Simulation summary

Compound  Space group  System  Functional  Remark  Result
monoclinic InAl3P2Sb2  Cm, No. 8  +1.5% [010]/[001] shear strain  revTPSS  -  calculated direct band gap 0.844 eV
tetragonal Ba2InO3F  P4/nmm, No. 129  +2% biaxial strain parallel to (001), zero out-of-plane strain  GW (G0W0@HSE06)  -  calculated direct band gap 4.755 eV
monoclinic strontium scandium oxide (Sr2Sc2O5)  C2/m, No. 12  at 2.5 GPa  r²SCAN  -  maximum first-shell Sr–neighbour separation r_max 2.664 Å; ΔV/V0 -6.822 %
triclinic Y2Se2S  P-1, No. 2  -  PET-OMat-S (machine-learned potential)  -  S-wave velocity of the polycrystalline material 2.541 km/s; θD from elastic constants 275.9 K
tetragonal W2Mo2SiGe7  I4mm, No. 107  -  PET-OMat-S (machine-learned potential)  -  average volume per atom 15.2 Å^3/atom
tetragonal intermetallic MoCo2NiAl2  I4mm, No. 107  -  HSE12  doubtful: it relaxed to a cell whose proportions differ from the given one's by over 8%  average volume per atom 12.5 Å^3/atom
monoclinic barium niobium oxide (Ba2Nb2O7)  C2/m, No. 12  +3% strain applied along the [010] axis  r²SCAN  -  cell length a 7.931 Å; unit-cell edge length b 10.82 Å; c-axis length 5.396 Å; mass density 4.208 g cm⁻³; mean distance to the closest neighbouring atom 1.993 Å; shortest O–neighbor distance in the first coordination shell 1.827 Å
CoCu2Sn2  P3m1  at 16 GPa  HISS  -  calculated bandgap 0.00 eV
WMoTiC3  P-6  -  BEEF-vdW  -  formation enthalpy -0.11 eV per atom
monoclinic strontium lead sulfide (SrPb5S6)  C2/m, No. 12  -  HSE06  -  average volume per atom 26.8 Å^3/atom
rhombohedral Ga7N3Sb4  R3, No. 146  -  PBEsol  -  average volume per atom 19.3 Å^3/atom
orthorhombic In4Ga2P3Sb3  Pmm2, No. 25  -  r²SCAN  -  minimum optical phonon frequency ω_min at the Γ point (imaginary modes negative) 32.62 1/cm; lattice thermal conductivity (κxx + κyy + κzz)/3 at 300 K 9.231 W/(m K); isotopically pure lattice thermal conductivity κ_pure at 300 K, averaged over x, y and z 9.294 W/(m K)